Simulation summary

When the (F_i–V_Ga) defect complex in GaN (gallium mononitride) (charge +1, spin 3/2, about C3v symmetry, nucleus: Ga with 4 N at 1.94 to 1.95 Å, 3.46 Å from the atom with the most spin, mean of 3 alike) is calculated with DD-PBE0 on HSE06 geometries (remark: a state with opposed spins is lower; the ground state is unsure), the quadrupole coupling eQVzz/h of ⁶⁹Ga is 2.60 MHz and the net spin on the atom (in its Voronoi cell) is -0.001 electrons. We ran hybrid DFT (HSE06) on N on O's site next to a vacancy of O in InGaZnO4 in P2/m (Ga and Zn ordered in rows, charge 0, spin 1/2, on the O site with 2 Ga and 2 Zn at a mean 1.99 Å and the O site with 2 Ga and 2 Zn at a mean 2.03 Å, about C1 symmetry, nucleus: Ga with 4 O at 1.90 to 2.07 Å, with the most spin) (remark: this charge is never the stable one) and found that its quadrupole coupling eQVzz/h of ⁶⁹Ga is 26.5 MHz, its field-gradient asymmetry η is 0.04, its net spin on the atom (in its Voronoi cell) is 0.313 electrons, its net s spin on the atom (in its PAW sphere) is 0.079 electrons, its net p spin on the atom (in its PAW sphere) is 0.073 electrons and its net d spin on the atom (in its PAW sphere) is 0.011 electrons.